Simulation summary

VS2H [R3m], ε_[1-100] = +2%, uniaxial by r2SCAN-L (remark: doubtful) -> CBM effective mass 1.12 mₑ
Hg2Mg4SeTe5 [P3m1] by BEEF-vdW (remark: doubtful: the gap is so narrow that the bands may be inverted) -> CBM effective mass 0.05 mₑ